Simulation summary

r²SCAN+U predicts that Cu23CrO24 (P-1) has a ρ of 6.05 g/cm^3 and an energy above the lowest-energy combination of other phases of 43 meV/atom.